DFT results

Formula	System	Functional	Remark	Result
HCO* dissociation to CO* + H* at the (111) surface of nickel	-	harmonic transition-state theory on r2SCAN+rVV10//rev-vdW-DF2	the same calculation in rev-vdW-DF2 missed its lab check on barriers	decadic logarithm of the forward rate coefficient in s⁻¹ at 200 °C 11.8; decadic logarithm of the forward rate coefficient in s⁻¹ at 300 °C 12.1; decadic logarithm of the forward rate coefficient in s⁻¹ at 400 °C 12.2; log10 of the reverse rate coefficient in s⁻¹ per surface site at 300 °C, for unit coverages of the reacting species 0.4
C2H2* dissociation to CHC* + H* at the (111) surface of rhodium	-	harmonic transition-state theory on r2SCAN+rVV10//rev-vdW-DF2	the same calculation in rev-vdW-DF2 missed its lab check on barriers; the slab's lower magnetic state isn't used	decadic logarithm of the forward rate coefficient in s⁻¹ at 200 °C 5.1; decadic logarithm of the forward rate coefficient in s⁻¹ at 300 °C 6.6; decadic logarithm of the forward rate coefficient in s⁻¹ at 400 °C 7.7; log10 of the reverse rate coefficient in s⁻¹ per surface site at 300 °C, for unit coverages of the reacting species 6.8; log10 of the probability of reaction per surface impingement from the gas at 300 °C 0.0
the reaction CH3NC(CH3)NCH2* → CH3NC(CH3)NCH* + H* on Al/Rh-terminated RhAl(110)	-	harmonic transition-state theory on optB88-vdW//rev-vdW-DF2	the same calculation in rev-vdW-DF2 missed its lab check on barriers	decadic logarithm of the forward rate coefficient in s⁻¹ at 200 °C 5.9; decadic logarithm of the forward rate coefficient in s⁻¹ at 300 °C 7.2; decadic logarithm of the forward rate coefficient in s⁻¹ at 400 °C 8.1; log10 of the reverse rate coefficient in s⁻¹ per surface site at 300 °C, for unit coverages of the reacting species 7.6; log10 of the probability of reaction per surface impingement from the gas at 300 °C 0.0
the reaction CH3CH2CHC* → CH3CHCHC* + H* on Al-terminated RuAl(100)	-	harmonic transition-state theory on RPBE//rev-vdW-DF2	-	decadic logarithm of the forward rate coefficient in s⁻¹ at 200 °C 3.5; decadic logarithm of the forward rate coefficient in s⁻¹ at 300 °C 5.1; decadic logarithm of the forward rate coefficient in s⁻¹ at 400 °C 6.2; log10 of the reverse rate coefficient in s⁻¹ per surface site at 300 °C, for unit coverages of the reacting species 4.8
reaction MoH2Cp2* → MoH2(cyclo[CCHCHCHCH])(Cp)* + H* on Mo(110) precovered with 1.1 (Cp) per nm²	1.75 nm² cell	harmonic transition-state theory on optB88-vdW//rev-vdW-DF2	the same calculation in rev-vdW-DF2 missed its lab check on clean surfaces' barriers; it may split as it lands; may be too fast, as any rise to the separated fragments isn't counted	decadic logarithm of the forward rate coefficient in s⁻¹ at 200 °C 4.0; decadic logarithm of the forward rate coefficient in s⁻¹ at 300 °C 5.6; decadic logarithm of the forward rate coefficient in s⁻¹ at 400 °C 6.8
elementary step CH3NCH* → CH2NCH* + H* at the Al/Ir-terminated (110) surface of IrAl	-	harmonic transition-state theory on optB88-vdW//rev-vdW-DF2	the same calculation in rev-vdW-DF2 missed its lab check on barriers	decadic logarithm of the forward rate coefficient in s⁻¹ at 200 °C 2.5; decadic logarithm of the forward rate coefficient in s⁻¹ at 300 °C 4.2; decadic logarithm of the forward rate coefficient in s⁻¹ at 400 °C 5.4; log10 of the reverse rate coefficient in s⁻¹ per surface site at 300 °C, for unit coverages of the reacting species 6.2
Mo(OH)Cl2* dissociation to MoCl2* + OH* on β-Mo2N(001) (Mo/N termination)	-	harmonic transition-state theory on optB88-vdW//rev-vdW-DF2	the same calculation in rev-vdW-DF2 missed its lab check on barriers	decadic logarithm of the forward rate coefficient in s⁻¹ at 200 °C 6.8; decadic logarithm of the forward rate coefficient in s⁻¹ at 300 °C 7.9; decadic logarithm of the forward rate coefficient in s⁻¹ at 400 °C 8.7; log10 of the reverse rate coefficient in s⁻¹ per surface site at 300 °C, for unit coverages of the reacting species 9.7
reaction Ni(iPr-dad)2* → Ni(iPr-dad)* + iPr-dad* on Ni/Si-terminated NiSi(111)	iPr-dad: 1,4-diisopropyl-1,4-diazabutadiene	harmonic transition-state theory on r2SCAN+rVV10//rev-vdW-DF2	the same calculation in rev-vdW-DF2 missed its lab check on barriers; the path may rise further; only an estimate, as no saddle converged	decadic logarithm of the forward rate coefficient in s⁻¹ at 200 °C 8.9; decadic logarithm of the forward rate coefficient in s⁻¹ at 300 °C 9.5; decadic logarithm of the forward rate coefficient in s⁻¹ at 400 °C 9.8; log10 of the probability of reaction per surface impingement from the gas at 300 °C 0.0
reaction Al(N(CH3)2)2(Cp)* → Al(N(CH3)2)2* + (Cp)* on Al-terminated Al3Ti(110)	-	harmonic transition-state theory on optB88-vdW//rev-vdW-DF2	the same calculation in rev-vdW-DF2 missed its lab check on barriers; the barrier may be too low, as DFT didn't follow the whole path	decadic logarithm of the forward rate coefficient in s⁻¹ at 200 °C 8.0; decadic logarithm of the forward rate coefficient in s⁻¹ at 300 °C 8.9; decadic logarithm of the forward rate coefficient in s⁻¹ at 400 °C 9.5; log10 of the reverse rate coefficient in s⁻¹ per surface site at 300 °C, for unit coverages of the reacting species 5.4; log10 of the probability of reaction per surface impingement from the gas at 300 °C 0.0
Al(N(CH3)2)2(ad) + NiCl2(ad) → Al(N(CH3)2)2Cl(ad) + NiCl(ad) on NiAl(110) (Al/Ni-terminated)	-	harmonic transition-state theory on r2SCAN+rVV10//rev-vdW-DF2	the same calculation in rev-vdW-DF2 missed its lab check on barriers; a lower minimum lies just before the saddle	log10 of the forward rate constant in s⁻¹ at 200 °C, per site at unit coverages 13.0; log10 of the forward rate constant in s⁻¹ at 300 °C, per site at unit coverages 13.1; log10 of the forward rate constant in s⁻¹ at 400 °C, per site at unit coverages 13.1
cyclo[CH(O)CH2CHCHCHCH2CH2CH]* → cyclo[CH2CH2CHCHCH2CHCHCH]* + O* on Cu(111)	-	harmonic transition-state theory on optB88-vdW//rev-vdW-DF2	the same calculation in rev-vdW-DF2 missed its lab check on barriers	decadic logarithm of the forward rate coefficient in s⁻¹ at 200 °C 5.2; decadic logarithm of the forward rate coefficient in s⁻¹ at 300 °C 6.7; decadic logarithm of the forward rate coefficient in s⁻¹ at 400 °C 7.7; log10 of the reverse rate coefficient in s⁻¹ per surface site at 300 °C, for unit coverages of the reacting species 3.5
CHCHC(C)O* dissociation to CCHC(C)O* + H* at the (10-15) surface of ruthenium	-	harmonic transition-state theory on optB88-vdW//rev-vdW-DF2	the same calculation in rev-vdW-DF2 missed its lab check on barriers	decadic logarithm of the forward rate coefficient in s⁻¹ at 200 °C 10.7; decadic logarithm of the forward rate coefficient in s⁻¹ at 300 °C 11.2; decadic logarithm of the forward rate coefficient in s⁻¹ at 400 °C 11.6; log10 of the reverse rate coefficient in s⁻¹ per surface site at 300 °C, for unit coverages of the reacting species 7.4